Computed values

compound & symmetry & case & method & remark & result \\
\hline
TiMo2NbSe8 & Pmm2 & Cl substituting for Se (next to 1 Mo and 2 Ti), 1 in 16 & HSE06 & - & density of states N(E) averaged over approximately EF ± 0.4 eV 0.315 states/eV per atom \\
MnFeHfSi2 & I-4m2 & neutral iron-site vacancy (V_{Fe}), 25-atom host supercell & r²SCAN & - & mean outward NN displacement Δr around the defect -0.115 Å; displacement d_max of the most displaced host atom 0.119 Å \\
Li8N2Te & I4_1md & bismuth-on-tellurium substitution (Bi_{Te}), on 1 of 4 sublattice sites & PBEsol & - & calculated widest DOS gap near the Fermi level EF 2.275 eV; calculated energy of the lowest unoccupied state relative to the highest occupied state 0.000 eV \\
VPt4SSe9 & P3m1 & arsenic-on-selenium substitution (As_{Se}) (site 8 of 9), on 1 of 27 sublattice sites & PET-OMat-S (machine-learned potential) & doubtful: it includes the strain energy of another functional's geometry & energy of substitution 0.44 eV \\
Zr4CoNi & I422 & neutral cobalt-on-nickel antisite defect (Co_{Ni}), 24-site supercell, all Δμ = 0 relative to the elemental phases & r2SCAN+rVV10 & - & formation enthalpy 0.41 eV \\
CrAl & - & (110) thin film, thickness of about 11 Å, with substitution of the outermost Al by Ga & LDA & doubtful & net magnetic moment μ 0.22 Bohr magnetons per atom \\
CuRhSiS4 & Imma & lead-on-rhodium substitution (Pb_{Rh}), on 1 of 4 sublattice sites & BLYP & doubtful: it includes the strain energy of another functional's geometry & energy of substitution 2.50 eV \\
Cr3Mn3O8 & C2/m & tantalum-on-chromium substitution (Ta_{Cr}) (site 1 of 2), on 1 of 6 sublattice sites & PBEsol & not the ground state & net μ_spin per cell 42.98 μB; maximum site-projected spin moment 4.003 μB \\
Sn2Ge3SiN8 & R3m & neutral germanium-site vacancy (V_{Ge}), 28-atom host supercell & PBEsol+SOC & - & net μ_spin per cell 3.975 μB; maximum site-projected spin moment 0.501 μB; largest single-atom μ_orb (magnitude) 0.002 μB \\
Mg2IrSi2(100) slab & P4/mbm & d_slab = 15.5 Å & HSE12s+SOC & - & density of states N(E) averaged over approximately EF ± 0.2 eV 0.302 states/eV per atom \\
Sc5SiTe4 & I4/m & (100) surface, 18.2 Å film & r²SCAN & - & WF 3.21 eV \\
AmCl3(10-10) slab & P6_3/m & d_slab = 12.7 Å & r²SCAN & - & net magnetic moment μ 1.50 Bohr magnetons per atom \\
MgZn4S4Se(100) slab & Imm2 & d_slab = 5.8 Å & r²SCAN & - & electron affinity (EA) 3.30 eV \\
PbHfO3(11-20) slab & R-3 & d_slab = 11.3 Å & rev-vdW-DF2 & - & ionization energy 6.10 eV \\
Zr5Te6 & P-3m1 & P substituting for Te (site 3 of 3), 1 in 18 & r²SCAN & - & a-axis length 11.84 Å; lattice constant c 7.075 Å; average distance from the dopant site to its 5 nearest neighbors 2.694 Å; volume change per atom -0.969 % \\
CaCdPH(11-20) slab & P6_3mc & d_slab = 4.2 Å & HISS & - & electron affinity (EA) 2.25 eV \\
CrRh2 & - & (10-10) thin film, with a thickness of about 12 Å & r²SCAN & doubtful & net magnetic moment μ 0.66 Bohr magnetons per atom \\
SnSe5 & C2/m & atomically thin sheet, 4L & r2SCAN+D3(BJ) & - & electron affinity (EA) 5.27 eV \\
Ta3Nb2Au & Cmmm & - & optB88-vdW & - & density of states N(E) averaged over approximately EF ± 0.4 eV 0.863 states/eV per atom \\
Zr2Nb3Fe & R-3m & Sc substituting for Nb, 16.7% Sc & TASK & - & density of states N(E) averaged over approximately EF ± 0.4 eV 0.805 states/eV per atom \\
Ti4Co7Ge6 & Im-3m & antimony-on-germanium substitution (Sb_{Ge}), dopant: Sb, 16.7% & HSE06 & - & density of states N(E) averaged over approximately EF ± 0.4 eV 0.580 states/eV per atom \\
Pb2SnSe3 & C2/m & - & HSE06 & - & a-axis length 22.48 Å; lattice constant b 4.325 Å; lattice constant c 7.500 Å; calculated density 7.439 g/cc; average nearest-neighbor distance ⟨dNN⟩ 3.035 Å; lattice parameter β (conventional cell) 109.5 ° \\
RuIr2Co & Cm & - & PET-OMat-S (machine-learned potential) & - & enthalpy of formation 0.03 eV per atom \\
ordered In0.875Al0.125As & I-4m2 & neutral arsenic-on-indium antisite defect (As_{In}) (site 3 of 3), 32-site supercell, all Δμ = 0 relative to the elemental phases & PET-OMAD-S (machine-learned potential) & - & formation enthalpy 1.53 eV \\